DFT results

Formula; Space group; System; experiment; Functional; Remark; Electron affinity (EA) [eV]
InSb; -; (110) film, about 12 Å thick, with P for the outermost Sb; -; DFT (PBEsol); -; 4.4
monoclinic AgSO3F; C2/m; freestanding sheet, 2-layer; -; PBE+D3(BJ); -; 4.6
orthorhombic Al3PN2; Cmc2_1; (110)-oriented surface, thickness t = 15.1 Å; -; DFT (PBE); -; 3.3
monoclinic HfO2; P2_1/c; (010)-oriented surface, thickness t = 10.3 Å; HfO2 (phase not stated): electron affinity = 2.7 eV; RPBE; -; 1.8
monoclinic MoSeTe; Cm; freestanding sheet, 2-layer; -; PBE+D3(BJ); doubtful; 3.5
rock-salt CaO; Fm-3m; (001) surface, 14.2 Å film; CaO (Fm-3m): electron affinity = 0.8 eV (approximate); HSE06@PBE; -; 1.0
NaCl; -; film with its surfaces parallel to the (110) planes, ≈8-Å-thick layer; -; DFT (PBE); -; 2.0
sinoite (Si2N2O); -; (110)-oriented surface, thickness t = 9.4 Å; -; PBE+D3; -; 3.0
monoclinic Hf2ZrS2Se4; Cm; freestanding sheet, 2-layer; -; r²SCAN+rVV10; doubtful; 5.1
shcherbinaite (V2O5); -; (010)-oriented surface, thickness t = 17.3 Å; V2O5 (Pmmn): electron affinity = 6.46 eV; DFT (PBE); -; 5.6
trigonal ordered ZnSe0.5Te0.5; P3m1; (11-20)-oriented surface, thickness t = 4.1 Å; -; HSE06 hybrid DFT; -; 2.7
WSSe; R3m; sheet, 3 layers; -; DFT (PBE); doubtful; 5.4
CuPt-ordered In0.5Ga0.5P; -; (11-20)-oriented surface, thickness t = 4.0 Å; -; PBE0@PBE; -; 3.0
rhombohedral SnBiSbTe4; R3m; freestanding sheet, 2-layer; -; SCAN; -; 4.4
trigonal ZrSSe; P-3m1; freestanding sheet, 1-layer; -; r2SCAN meta-GGA; doubtful; 5.1
rhombohedral BiSbSe3; R3m; freestanding sheet, 2-layer; -; DFT-LDA; doubtful; 5.3
trigonal GaBP2; P3m1; (11-20)-oriented surface, thickness t = 3.5 Å; -; HSE06@PBE; -; 4.1
hexagonal diamond Si; -; (10-11)-oriented surface, H-terminated 10.3 Å slab; -; HSE06@PBE; -; 3.5
antifluorite Na2Te; -; (110)-oriented surface, thickness t = 10.2 Å; -; DFT (PBE); -; 2.5
monoclinic MoCrO5S; Pm; freestanding sheet, 2-layer; -; DFT (PBE); doubtful; 7.3
orthorhombic ordered GeS0.25Se0.75; Pmc2_1; freestanding sheet, 2-layer; -; rev-vdW-DF2; doubtful; 3.8
trigonal InGaAlSb3; P3m1; (11-20)-oriented surface, thickness t = 8.9 Å; -; HSE06 hybrid DFT; -; 3.8
Si2CO2; -; freestanding sheet; -; PBE+D3(BJ); -; 4.7
rhombohedral Sb2SeTe2; R3m; freestanding sheet, 3-layer; -; HSEsol; doubtful; 5.4